Simulation summary

When lithium auride [I41/amd, #141] is calculated with SCAN (remark: doubtful: it includes the strain energy of another functional's geometry), the ΔE relative to the CsCl-type structure is 43.44 meV/atom.